First-principles data

[PBE0-D3(BJ) on r²SCAN+rVV10 geometries] Si2N2O glass, reaction Si-N + HF → Si-F + H-N of one molecule with one Si-N bond, a single 1.75 Å bond taken as typical, Si under attack has 2 Si–O and 2 Si–N bonds, leaving N bridges 3 Si with angles of 131° and 132° to the attacked bond (remark: barely checked against measurements; a learned potential made the glass; probably about 0.2 eV too low, to judge by coupled cluster on molecules): transition-state energy (relative to the free gas and the empty glass) = 1.44 eV, activation barrier (from the molecule's lowest state beside the bond) = 1.66 eV
[a mean-field microkinetic model on optB88-vdW//rev-vdW-DF2 (worse than guessing on published processes)] thermal Ir ALD on Ir(111) using (MeCp)Ir(COD) followed by H2O2, doses: 10 Pa for 2 s then 100 Pa for 10 s, with 5 s purges, cod: 1,5-cyclooctadiene (remark: this model missed its lab check; the model has no sink for the precursor's carbon, so any that stays limits growth; no growth of Ir, with solid IrO2 favoured; that may be false, as this functional puts deposition too far uphill): net Ir growth per cycle (100 °C) = 0.00 atoms/nm², net Ir growth per cycle (200 °C) = 0.00 atoms/nm²
[HSE06 on r²SCAN+rVV10 geometries] O-deficient, Sr-doped monoclinic ZrO2 (P21/c), 3.12% of cation sites holding Sr and 1.56% of O sites empty for charge neutrality, film constrained in plane to the (001) net of the polar phase, biaxially strained by +2%, own lowest-energy orientation, alloy modeled by one Zr31SrO63 SQS (remark: not checked against measurements): calculated band gap (counting any defect levels) = 5.21 eV
[r²SCAN on r²SCAN+rVV10 geometries] clean α-Al2O3(0001) surface, C atom (bonded to H and 2 C; one of 4 alike) of intact adsorbed benzotriazole, θ = 0.73 nm⁻²: Bader charge of C (ground state) = 0.06 e, range of the initial-state C 1s shifts over the like atoms (highest less lowest) = 0.14 eV
[HSE06] interstitially incorporated N2 molecule in amorphous InGaZnO4 prepared by melt quenching at 270 K/ps, site next to a void, relaxing at q = 0 to an N2 molecule with one N–In bond of 2.62 Å and no metal bond on the other N, Fermi level at the CBM, referenced to gas-phase N2 (remark: a learned potential made the glass; not checked against measurements; without dispersion; one site in one model): formation energy (charge 0) = 0.67 eV
[RPBE//rev-vdW-DF2] surface reaction H2* + O* → OH* + H* on the Si-terminated tetragonal MoSi2(112) surface (remark: not checked against measurements): reaction energy (each species adsorbed separately) = -1.12 eV
[r²SCAN-D4//ωB97X-D3(BJ)] gaseous LuOCl, name: chlorooxolutetium (remark: not checked against measurements): vertical ionization energy = 9.03 eV, adiabatic ionization energy = 8.70 eV, vertical electron affinity = 1.62 eV, adiabatic electron affinity = 1.70 eV, anion vertical detachment energy = 1.78 eV
[r²SCAN+rVV10] TiCl4/TiN(100), clean surface, coverage 0.86 × 10¹⁴ cm⁻², molecular state (remark: this method missed its lab check): adsorption energy (negative if bound) = -4.39 eV
[HSE06-D3//r²SCAN+rVV10] H2/α-quartz SiO2(0001) (bare, Si–O–Si-terminated), coverage 0.70 × 10¹⁴ cm⁻², molecular state (remark: not checked against measurements): adsorption energy (negative if bound) = -0.07 eV
[r²SCAN] O-site F in TiN(111)/o-phase Hf0.5Zr0.5O2/TiN(111), host: orthorhombic Hf0.5Zr0.5O2, site coordination: 2 Hf + 1 Zr, distance from electrode surface plane: 8.6 Å at interface 2, density: 6.3×10¹³ cm⁻² (remark: one site in one model): number of Bader electrons that the electrode gains from the defect = 0.03, Bader charge of the F atom = -0.82 e, length of the F atom's shortest bond, to Hf = 2.15 Å
[ωB97M-V//ωB97X-D3(BJ)] gas-phase dissociation Rh(hfac)⁺ → Rh⁺ + hfac, hfac: hexafluoroacetylacetonato (remark: not checked against measurements; an atom's spin-orbit lowering may be too small): dissociation energy at 0 K = 2.82 eV
[r²SCAN+rVV10] bare Mo(110) facet, reaction Me* + H* → CH4 (ligand's removal by adsorbed hydrogen; following CH4 → Me* + H*), cell cross-section 1.12 nm² parallel to the surface (remark: not checked against measurements): reaction energy (to the separated products) = 1.12 eV, reaction energy (to the adsorbed products, before desorption) = 0.94 eV, desorption energy of the gaseous product = 0.18 eV
[r²SCAN ΔSCF on HSE06 geometries] GaN with SiO2 films on its polar faces, Si atom (bonded to 4 O at 1.59 to 1.83 Å; 3.2 Å from the defect's centre; 3.9 Å into the amorphous SiO2 from the interface at the Ga face (0001) of GaN) at an O vacancy (charge +2; 3.6 Å into the amorphous SiO2 from the interface at the Ga face (0001) of GaN) in a stack (remark: atoms' shifts narrowly missed their lab check; one small model of the interface; atoms move off their sites; the frozen core made Si's shifts 12% too large in test molecules): core-level Si 2p binding-energy shift (relative to the mean line inside the amorphous SiO2 without the defect) = 2.06 eV
[LAK on r²SCAN geometries] amorphous Ga-Zn-O with Ga:Zn = 2:1, Ga atom (bonded to 4 O; 3.98 Å from the defect) at interstitial H (charge +1; as a hydroxyl; nearest metals Ga at 2.2 Å, Ga at 2.3 Å, Ga at 2.6 Å, Ga at 2.8 Å and Ga at 3.4 Å) (remark: such values missed their lab check; a learned potential made the glass): quadrupole coupling C_Q of ⁷¹Ga = -10.4 MHz
[rev-vdW-DF2] Al/Sc-terminated Al3Sc(111) surface with adsorbed Al(N(CH3)2)Cl: net Bader charge on the adsorbate = -0.41 e, work function change on adsorption (one adsorbate per 1.16 nm²) = 0.08 eV, highest harmonic wavenumber of the adsorbate = 2975 cm-1
[scalar-relativistic r²SCAN] Pd–Au pair (neutral atoms, isolated), ΔE = E_pair − ΣE_atom, lowest electronic state identified (remark: not checked against measurements): interaction energy (1.5 Å apart) = 29.58 eV, interaction energy (1.6 Å apart) = 18.07 eV, interaction energy (1.8 Å apart) = 5.556 eV, interaction energy (2 Å apart) = 0.350 eV, interaction energy (2.2 Å apart) = -1.585 eV, interaction energy (2.4 Å apart) = -2.096 eV
[LAK + defect scattering theory] Rh2Si [Pnma], off-center C on Si's site (remark: not checked against measurements): residual resistivity in the dilute limit (averaged over directions) = 40.2 μΩ cm per at.%
[PBE0-D3(BJ)//ωB97X-D3(BJ)] gas-phase DEA reaction POF2 + e⁻ → PF2⁻ + O (remark: not checked against measurements): thermochemical threshold energy at 0 K = 4.42 eV
[B3LYP-D4/C-PCM] the first transition state in the aqueous cleavage of the Hf-O bond of Hf(OH)3-OHf(OH)3 (a cluster model of HfO2) by F⁻, 3 further explicit waters, etchant at 1 mol/L, a path on which the metal first binds the new group; at this point: Hf-F forms: Hf-O distance (bond to the leaving group) = 2.137 Å, magnitude of the imaginary frequency = 66 cm-1, Hf-F distance (forming bond) = 3.528 Å, angle between the forming bond and the bond to the leaving group = 74 degrees
[r²SCAN-D4/SMD//B3LYP-D4] the aqueous cleavage of the In-N bond of [In(OH)3-NH2]⁻ (a cluster model of InN in an alkali) by H2O2 (keeping its O-O bond), 3 further explicit waters, etchant at 1 mol/L, a path on which the metal first binds the new group (remark: this method missed its lab check; includes the metal's uptake of water; the metal may hold too few waters): Gibbs energy of the reactant complex relative to the separated reactants (25 °C) = -79.7 kJ/mol, Gibbs energy of the first transition state relative to the separated reactants (In-O forms and 2 H transfers, 25 °C) = -69.2 kJ/mol, Gibbs energy of the intermediate relative to the separated reactants (with the bond whole and a new group other than water on the metal, 25 °C) = -80.3 kJ/mol, Gibbs energy of the second transition state relative to the separated reactants (In-N breaks, 25 °C) = -44.1 kJ/mol, Gibbs energy of the product complex relative to the separated reactants (25 °C) = -53.8 kJ/mol
[r²SCAN] 3C-SiC (F-43m) with N on 0.926% of the Si sites (4.5×10²⁰ cm⁻³), periodic array of neutral dopants, at the undoped r2SCAN lattice, site symmetry 3m, no spin-orbit coupling (remark: not checked against measurements; one dopant per cell can't show mixed charge states): number of free carriers per dopant in the host's bands = 0.00
[r²SCAN ΔSCF on r²SCAN+rVV10 geometries] bare (111)-oriented rhodium surface, surface Rh atom (bonded to 9 Rh, and to Cl and Al of the adsorbate; 0.1 Å above the adsorbate-free surface's top heavy atom) beside intact adsorbed AlMe2Cl, θ = 1.01 nm⁻² (remark: its lab check passed, but had no case like this; partly dissociated, with a bond stretched by over 18%; at best metastable, as a reacted form is lower): core-level Rh 3d5/2 binding energy (from the Fermi level, calibrated to one measured line) = 307.01 eV, core-level Rh 3d5/2 binding-energy shift (relative to the substrate's own line) = -0.21 eV, initial-state part of the Rh 3d5/2 shift (relative to the substrate's own line) = -0.30 eV, final-state (screening) part of the Rh 3d5/2 shift (relative to the substrate's own line) = 0.09 eV
[PBEsol on HSE06 geometries] 3C-SiC [F-43m, no. 216], interstitial C, 3C polytype, charge +1, spin 1/2, about D2 symmetry, nucleus: Si with 4 C at 1.87 to 1.89 Å, 7.35 Å from the atom with the most spin, mean of 4 alike (remark: the isotropic part lacks core polarization): isotropic ²⁹Si hyperfine coupling a = -9.72 MHz, axial ²⁹Si hyperfine coupling b (A∥ = a + 2b) = -0.22 MHz
[ωB97M-V/C-PCM//B3LYP-D4] aqueous cleavage of the Si-O bond of Si(CH3)(OH)2-OSiH3 (a cluster model of a low-k organosilicate) by water (helped by F⁻), associative pathway, 3 additional explicit waters, etchant concentration 1 mol/L (remark: this method missed its lab check; a lower path may exist): Gibbs energy barrier at 25 °C (largest rise from the reactants or any minimum reached first) = 93.0 kJ/mol, log10 of the Eyring rate per bond in s⁻¹ (25 °C, 1 mol/L of etchant) = -3.5
[HSE06 on r²SCAN geometries] amorphous In-Ga-Zn oxide (In:Ga:Zn = 4:2:3), O atom (bonded to 2 In and 2 Zn; 2.80 Å from the defect) at an O vacancy (charge +2; the missing O was bonded to 2 In, 1 Ga and 1 Zn; nearest metals Ga at 2.0 Å, In at 2.1 Å, In at 2.5 Å, Zn at 2.6 Å and Zn at 3.2 Å) (remark: such values missed their lab check; a learned potential made the glass): quadrupole coupling C_Q of ¹⁷O = 3.35 MHz
[PBEsol on HSE06 geometries] A-type La2O3, O monovacancy, charge -1, spin 1/2, on the O site with 6 La at a mean 2.73 Å, about C3v symmetry, nucleus: O with 4 La at 2.31 to 2.40 Å, 2.37 Å from the atom with the most spin, mean of 3 alike (remark: this charge is never the stable one; the defect's images may have set the spin's place): isotropic ¹⁷O hyperfine coupling a = 0.33 MHz, axial ¹⁷O hyperfine coupling b (A∥ = a + 2b) = -2.32 MHz, quadrupole coupling eQVzz/h of ¹⁷O = 0.85 MHz, net spin on the atom (in its Voronoi cell) = 0.052 electrons
[PBE0-D3(BJ)//ωB97X-D3(BJ)] gas-phase dissociative ionization e⁻ + guan → (CH3)2CHNCNCH(CH3)2 + NMe2⁺ + 2 e⁻, parent molecule: the neutral radical of the N,N'-diisopropyl-2-dimethylamidoguanidinato ligand (remark: not checked against measurements; a ground state's spin is unsure; the ion is taken intact, though it has a lower isomer): thermochemical threshold energy at 0 K = 9.47 eV
[RPBE//rev-vdW-DF2] reaction Ti(CH3CH(CH3)O)* → Ti* + CH3CH(CH3)O* on Al-terminated γ-TiAl(110): activation barrier from the adsorbed reactant = 1.11 eV
[r²SCAN+rVV10] polar Pca2₁ Hf0.5Zr0.5O2 containing Sc on 6.25% of cation sites together with compensating O-site vacancies on 1.56% of O sites, (111) film, equibiaxial strain -1%, one SQS realization, cell contents Hf15Zr15Sc2O63: mean Born effective charge of Sc = 3.93 e, mean Born effective charge of Hf = 5.21 e, mean Born effective charge of Zr = 5.31 e, mean Born effective charge of O = -2.63 e
[HISS] near-interface V_O, amorphous HfO2 on 1L WSe2, a-HfO2 side of interface 1, d = 2.0 Å (remark: one site in one model; a metastable level in HSE06; the same calculation in HSE06 missed its lab check): transition level above valence band of monolayer WSe2 (+1/0) = 1.72 eV
[r²SCAN] IrSi [Pnma, no. 62], free-standing [010] nanowire (d = 0.47 nm), 4-atom Ir2Si2 repeat unit (remark: not checked against measurements): excess energy over the bulk crystal (0 K) = 1.712 eV/atom, excess energy per nominal surface area (0 K) = 2.28 J/m²
[PBEsol on r²SCAN+rVV10 geometries] Hf-substituted perovskite SrTiO3 (1 Hf on Ti sites per 4 formula units), (001) epitaxial film at a biaxial misfit strain of -2%, P4 phase, pseudocubic axes chosen so that a ≤ b (remark: not checked against measurements; for one orientation of the dopants): mean Born effective charge of Ti along a = 6.91 e, mean Born effective charge of Ti along b = 6.91 e, mean Born effective charge of Ti along c = 5.89 e, mean Born effective charge of O along a = -3.09 e, mean Born effective charge of O along b = -3.09 e, mean Born effective charge of O along c = -2.88 e